Formula  Functional  Remark  Result
InxAl1−xP (x = 0.8125)/In0.75Al0.125Ga0.125As0.875P0.125 heterostructure, (001) orientation, at the in-plane lattice constant of InP  HSE06 + spin-orbit coupling  -  electron barrier from In0.8125Al0.1875P into In0.75Al0.125Ga0.125As0.875P0.125 -0.467 eV; hole barrier from In0.8125Al0.1875P into In0.75Al0.125Ga0.125As0.875P0.125 -0.435 eV; calculated band gap Eg of In0.8125Al0.1875P 1.676 eV; calculated band gap Eg of In0.75Al0.125Ga0.125As0.875P0.125 0.774 eV
α-In2Se3 monolayer (octahedral In down) on a W(110) electrode  r²SCAN+rVV10 with HSE06 band edges  the sheet didn't stay whole; this method failed a lab check: a barrier's change between two contacts, against spectra  electron barrier height 0.054 eV; hole barrier height 1.484 eV
AlNbO4(001) [C2/m] covered by In(101) [I4/mmm]  r²SCAN+rVV10  -  shortest film–substrate distance 2.87 angstrom; interface dipole Δ 0.36 eV
Ti2AlC(0001) [P6_3/mmc]/CdSe(110) [F-43m] interface  r²SCAN+rVV10 with HSE06 band edges  this method failed a lab check: a barrier's change between two metals on one substrate  electron barrier height -0.15 eV; hole barrier height 1.54 eV
Pd(111) on a rhombohedral perovskite-structured LaAlO3(11−20) substrate  r²SCAN+rVV10  this method failed a lab check: a work of adhesion's change between two substrates  work of separation 1.37 J/m²; adhesion energy Wad (capped at twice the metal's surface energy) 1.37 J/m²; equilibrium wetting angle θeq 106 °
ErAs(100) [Fm-3m] covered by Zr3O(0001) [R-3c]  r²SCAN+rVV10  -  work of separation 2.58 J/m²; shortest film–substrate distance 2.80 angstrom; work function difference (Zr3O minus ErAs) 0.31 eV
SiC2N4(110) [Pn-3m] covered by ZrSe3(001) [P2_1/m]  r²SCAN+rVV10  -  work of separation 0.01 J/m²; shortest film–substrate distance 2.15 angstrom; interface dipole Δ 0.42 eV
Nb(110) on a TiAl-terminated antiperovskite-structured Ti3AlN(001) substrate  r²SCAN+rVV10  -  work of separation 3.41 J/m²; adhesion energy Wad (capped at twice the metal's surface energy) 3.41 J/m²; equilibrium wetting angle θeq 68 °; interfacial separation 2.35 angstrom
InAs/CdxMg1−xSe (x = 0.25) heterostructure, (110) orientation, at the in-plane lattice constant of GaSb  HSE06 + spin-orbit coupling  -  hole barrier from InAs into Cd0.25Mg0.75Se 1.475 eV; calculated band gap Eg of InAs 0.253 eV; calculated band gap Eg of Cd0.25Mg0.75Se 2.644 eV
Cu3Se2/β-Ga2O3(001) contact  r2SCAN meta-GGA  -  interfacial energy σ 1.52 J/m²
amorphous HfO2 on InGaP2  r²SCAN with hybrid band edges  a learned potential made the glass; this method failed its lab check  electron barrier from InGaP2 into HfO2 2.104 eV; hole barrier from InGaP2 into HfO2 2.387 eV
RbI(100) [Fm-3m] covered by HfO2(110) [Fm-3m]  r²SCAN+rVV10  -  work of separation 0.64 J/m²; shortest film–substrate distance 2.86 angstrom; interface dipole Δ 0.27 eV